isolated slab of 6 cation layers cleaved from bulk α-Ga2O3 (corundum, R-3c) along the (11-20) plane, Miller indices referred to a 5.0 × 5.0 × 13.4 Å cell, 2 HF adsorbed per 39 Å² surface cell on each side
functional: r2SCAN+rVV10
remark: not checked against measurements
surface energy γ (mean of both faces, relative to the crystal and free HF at 0 K): 0.11 J m⁻²
energy relative to the bulk β (C2/m) phase and free HF at 0 K: 21.3 meV per cation
energy of the crystal that it was cut from relative to the bulk β (C2/m) phase: -1.3 meV per cation
mean HF uptake energy per molecule, relative to the adsorbate-free film (negative if downhill): -2.167 eV

a free-standing (010) film of 6 cation layers cut from monoclinic (P21/c) HfO2, at +3% biaxial strain, bare
functional: PBEsol on r2SCAN+rVV10 geometries
remark: not checked against measurements
surface energy γ (mean of both faces, relative to the equally strained crystal): 1.65 J m⁻²
relative energy (unstrained monoclinic P21/c bulk taken as zero): 529.5 meV per cation
total energy of the uncleaved crystal at matching strain relative to that of undeformed monoclinic bulk (space group P21/c): 49.4 meV per cation
unsigned vacuum potential jump ΔV_vac between opposite faces: 0.00 eV